DFT results

[DFT (PBEsol)] tetragonal TiSiAs in P4/nmm: energy of formation = -0.72 eV per atom
[DFT (r2SCAN)] tetragonal AcPtGa3 in I4mm: energy of formation = -0.88 eV per atom
[the study of a defect in DD-RSH-CAM (with r2SCAN's lattice and size correction)] β-In2S3, H_i defect: formation energy of interstitial H⁺ at the valence-band top, from H2 gas, by DD-RSH-CAM = -0.98 eV
[r2SCAN+D4] trigonal Ge3TeSe2 in P3m1: net moment = 0.00 μB per atom
[r2SCAN+rVV10] monoclinic AuSc15Ge8Se32 in C2/m: energy of formation = -1.30 eV per atom
[hybrid DFT (HSE06)] Dy6OsO12 in R-3 (remark: 4f levels left out): theoretical least direct gap = 1.37 eV
[DFT (r2SCAN)] tetragonal TaO2F in P4/mbm: density = 6.42 g/cm³, energy above competing phases = 52 meV/atom, cohesive energy = 6.86 eV/atom
[DFT (r2SCAN)] rhombohedral La2(CN2)3 in R-3c: volume = 19.4 Å³ per atom
[r2SCAN+U] NiSnSi2O6 in C2/c: largest atomic moment = 1.74 μB, magnetisation = 0.00 T, lead of parallel spins over the best other order = -2 meV per magnetic atom
[the study of adsorption in HSE06+D4 (starting from r2SCAN's structures)] BiCuCl4 in I41/a, (101) surface, slab: large: adsorption energy of CO by HSE06+D4 = -0.71 eV
[PET-MAD, by classical dynamics] hexagonal Pt2ZrIn in P63/mmc, temperature: 1600: mean linear thermal expansion from 300 K to 1600 K in dynamics under a universal potential = 14.3 10⁻⁶/K
[DFT (r2SCAN)] monoclinic Fe2Al2Ge in C2/m, (111)-oriented surface: surface energy = 1.46 J/m²
[DFT (r2SCAN)] Pt8Ga in I4/mmm: bulk modulus = 260 GPa
[DFT (r2SCAN)] trigonal Na2Sc6S9 in P-31m, (0001)-oriented surface: surface energy = 0.39 J/m²
[DFT (r2SCAN)] rhombohedral Fe2Co2NiAl5 in R-3m: density = 6.19 g/cm³, energy above competing phases = 33 meV/atom, cohesive energy = 4.56 eV/atom, states at Fermi level = 0.21 per eV per atom
[DFT (r2SCAN)] rhombohedral KCa4P2Br3 in R-3m: bulk modulus = 34 GPa
[the study of a defect in HSE06 (with r2SCAN+rVV10's lattice and size correction)] orthorhombic K2PdTe2 in Immm, H_i defect: defect's donor level by HSE06, below the conduction-band bottom = 0.46 eV, defect's acceptor level by HSE06, above the valence-band top = 0.53 eV, defect's deepest level by HSE06, from the nearer band edge = 0.45 eV, formation energy of interstitial H⁺ at the valence-band top, from H2 gas, by HSE06 = 1.39 eV
[an estimate of Ce³⁺'s light (r2SCAN+U ΔSCF and a learned potential's force constants, scaled to measurement)] tetragonal LiBaMgGaSiN4 in I-4, site: Ba1: estimated energy of Ce³⁺'s 5d-4f emission = 1.69 eV
[DFT (r2SCAN)] tetragonal Ho5Si2B8 in P4/mbm: volume = 13.8 Å³ per atom
[DFT (r2SCAN)] orthorhombic NbCoAl in Pnma: net moment = 0.53 μB per atom
[DFT (PBEsol)] Sm3IrIn5 in P-62m, neutral In vacancy, In-rich: defect formation energy = 1.72 eV
[DFT (r2SCAN)] Cu2In2Se3S in C2, (11-1) surface: surface energy = 0.43 J/m²
[hybrid DFT (HSE06)] SrMnO4 in P21/c: theoretical band gap = 1.75 eV
[r2SCAN+rVV10] triclinic MoIn31Sn15SbTe16 in P1: net moment = 0.00 μB per atom
[r2SCANh] Ag8CuMg15Ga7TiS32 in P1: theoretical band gap = 1.95 eV
[r2SCAN+U] monoclinic WAs2O7 in P21: energy of formation = -1.68 eV per atom
[DFT (r2SCAN)] orthorhombic LaCuTe2 in Pnma: electronic permittivity by r2SCAN = 11.77
[PBE0] weberite-type Sm3TaO7 in Cmcm: volume = 13.8 Å³ per atom
[DFT (r2SCAN)] tetragonal CsNbN2 in I-42d, (101)-oriented surface (remark: may be polar): surface energy = 1.21 J/m²
[r2SCAN+U+rVV10] orthorhombic Cu2O in Cccm, (170)-oriented surface (remark: may be polar): surface energy = 1.08 J/m²
[DFT (r2SCAN)] hexagonal La2Ni2Se in P63/mmc: volume = 23.2 Å³ per atom
[DFT (r2SCAN)] orthorhombic KNaB2Te2O10 in Pna21, (100)-oriented surface (remark: may be polar): surface energy = 0.97 J/m²